First-principles data

Compound & Space group & System & Method & Result \\
\hline
GaRh2CaSi & #107 & - & r2SCAN+D3(BJ) & formation energy -0.94 eV per atom \\
nine-layer rhombohedral barium ruthenium trioxide & - & lead on the ruthenium site (site 2 of 2), 1 in 6 & PET-OMAD-S (machine-learned potential) & substitutional energy 1.42 eV \\